Calculated properties

formula & case & functional & remark & zero-point energy [eV] \\
\hline
gaseous Pt(OH)(Me-amd)⁺ & doublet, cation of: (N,N'-dimethylacetamidinato)(hydroxo)platinum & ωB97X-D3(BJ) & - & 3.948 \\
gaseous GaCp3⁻ & doublet, anion of: tris(cyclopentadienyl)gallium & ωB97X-D3(BJ) & - & 6.776 \\
gaseous Sc(tBu)Cl2⁻ & doublet, anion of: (tert-butyl)dichloroscandium & ωB97X-D3(BJ) & - & 3.283 \\
gaseous Y(allyl)3 & name: tris(allyl)yttrium & ωB97X-D3(BJ) & - & 5.648 \\
gaseous TiCl3(dmae)⁻ & doublet, anion of: trichloro(2-dimethylaminoethoxo)titanium & ωB97X-D3(BJ) & - & 4.081 \\
gaseous Sc(OEt)3⁺ & doublet, cation of: triethoxoscandium & ωB97X-D3(BJ) & - & 5.683 \\
gaseous YH(tBu)2⁺ & doublet, rearranged, cation of: bis(tert-butyl)hydridoyttrium & ωB97X-D3(BJ) & - & 6.643 \\
gaseous BMe2(CH2Ph)⁻ & doublet, rearranged, anion of: (benzyl)dimethylborane & ωB97X-D3(BJ) & the ion is at best metastable & 5.255 \\
gaseous VO(OEt)3⁺ & doublet, cation of: triethoxooxovanadium & ωB97X-D3(BJ) & - & 5.810 \\
gaseous ScCp2(SiH3)⁺ & doublet, rearranged, cation of: bis(cyclopentadienyl)(silyl)scandium & ωB97X-D3(BJ) & - & 5.307 \\